* C vacancy near the interface of SiO2 on the (0001) and (000-1) faces of 4H-SiC, SiO2 on silicon-face (0001) 4H-SiC, site in the SiC 6.4 Å away from interface 1, with 4 nearest-neighbour Si: hybrid DFT (HSE06) (remark: one site in one model; this method missed its lab check) transition level above valence band of 4H-SiC (+2/+1) 1.55 eV, transition level below conduction band of 4H-SiC (+2/+1) 1.59 eV, transition level above valence band of amorphous SiO2 (+2/+1) 3.63 eV, transition level below conduction band of amorphous SiO2 (+2/+1) 3.84 eV, transition level above valence band of 4H-SiC (+1/0) 1.62 eV, transition level below conduction band of 4H-SiC (+1/0) 1.52 eV